Computed values

At the LDA level, the (001) surface of Y4Ga2N (I4/mmm) (14.8 Å film) shows a WF of 3.02 eV.